{"compound": "YScSi4CN6", "space_group": "No. 186", "method": "HSE06", "calculated energy band gap [eV]": 3.39}
{"compound": "C18H14N4O2", "space_group": "No. 2", "method": "HSE06", "calculated energy band gap [eV]": 3.35}
{"compound": "C13H7Cl2FO2", "space_group": "No. 4", "method": "HSE06", "calculated energy band gap [eV]": 3.68}
{"compound": "RuBiAsO", "space_group": "P4/nmm", "method": "HSE06", "calculated energy band gap [eV]": 0.00}
{"compound": "KC4N3", "space_group": "P-1", "method": "HSE06", "calculated energy band gap [eV]": 5.11}
{"compound": "Cs2YAcS4", "space_group": "No. 10", "method": "HSE06", "calculated energy band gap [eV]": 3.24}
{"compound": "Rb2WF8", "space_group": "No. 44", "method": "HSE06", "calculated energy band gap [eV]": 5.41}
{"compound": "Rb2CuCl5", "space_group": "No. 107", "method": "HSE06", "calculated energy band gap [eV]": 1.11}
{"compound": "Sr2BiSbO6", "space_group": "No. 14", "method": "HSE06", "calculated energy band gap [eV]": 3.19}
{"compound": "SrCaNp2O8", "space_group": "No. 13", "method": "HSE06", "calculated energy band gap [eV]": 3.03}
{"compound": "K2Ni3S4", "space_group": "No. 69", "method": "r²SCAN", "calculated energy band gap [eV]": 0.92}
{"compound": "Y6NiTe5", "space_group": "No. 12", "method": "HSE06", "calculated energy band gap [eV]": 0.00}
{"compound": "NiPt2", "space_group": "No. 14", "method": "HSE06", "calculated energy band gap [eV]": 0.00}
{"compound": "Pt5S4", "space_group": "No. 14", "method": "HSE06", "calculated energy band gap [eV]": 0.00}
{"compound": "BaPt3Ge3", "space_group": "No. 223", "method": "r²SCAN", "calculated energy band gap [eV]": 0.00}
{"compound": "Ca2Cu2HfS5", "space_group": "C2/m", "method": "HSE06", "calculated energy band gap [eV]": 1.02}
{"compound": "In2ThCl6", "space_group": "P21/c", "method": "HSE06", "calculated energy band gap [eV]": 4.29}
{"compound": "SbTeSe", "space_group": "No. 12", "method": "GW (G0W0 from HSE06)", "calculated energy band gap [eV]": 0.38}
{"compound": "K2ZnO2", "space_group": "No. 72", "method": "GW (G0W0 from r2SCAN)", "calculated energy band gap [eV]": 4.49}
{"compound": "Rb2PbSeS2", "space_group": "No. 2", "method": "r2SCAN+rVV10", "calculated energy band gap [eV]": 1.65}
{"compound": "Ni5Pt7", "space_group": "No. 5", "method": "HSE06", "calculated energy band gap [eV]": 0.00}
{"compound": "RbIrTeO6", "space_group": "P312", "method": "HSE06", "calculated energy band gap [eV]": 1.66}
{"compound": "RbLiHg2F8", "space_group": "No. 2", "method": "HSE06", "calculated energy band gap [eV]": 2.22}
{"compound": "Eu2Y3S6", "space_group": "No. 12", "method": "HSE06", "calculated energy band gap [eV]": 0.00}
{"compound": "Ba2PdBr6", "space_group": "No. 14", "method": "HSE06", "calculated energy band gap [eV]": 2.31}
{"compound": "double perovskite La2MgZrO6", "method": "r²SCAN", "calculated energy band gap [eV]": 4.79}
{"compound": "Ba2SrCo2O6", "space_group": "No. 166", "method": "HSE06", "calculated energy band gap [eV]": 3.60}
{"compound": "Ni2GaGeO6", "space_group": "No. 146", "method": "HSE06", "calculated energy band gap [eV]": 1.46}
{"compound": "K2VBr5", "space_group": "No. 5", "method": "HSE06", "calculated energy band gap [eV]": 3.13}
{"compound": "Rb3GdV2O8", "space_group": "No. 164", "method": "HSE06", "calculated energy band gap [eV]": 4.94}
{"compound": "MnAs2Se4", "space_group": "No. 12", "method": "HSE06", "calculated energy band gap [eV]": 1.21}
{"compound": "KBH4", "space_group": "No. 166", "method": "HSE06", "calculated energy band gap [eV]": 7.39}